r2SCAN molecular dynamics predicts that the recoil ejection of SiF from the surface of H-terminated Si(100)-(2×1) (initially one H per dimer atom) with 0.8 H atoms per nm² replaced by F (kick along the outward normal to the group SiF as a whole, which has 3 Si-Si bonds to the surface and whose Si lies 1.51 Å below the highest atom, 1.18 nm² cell at 0 K, one trajectory after a recoil of 8.685 eV) has a normal kinetic energy of SiF at 8.8 fs of 7.69 eV, a normal kinetic energy of SiF at 19.3 fs of 5.37 eV, a normal kinetic energy of SiF at 31.3 fs of 3.39 eV, a normal kinetic energy of SiF at 44.8 fs of 2.48 eV, a normal kinetic energy of SiF at 61.3 fs of 1.96 eV and a normal kinetic energy of SiF at 80.8 fs of 1.37 eV.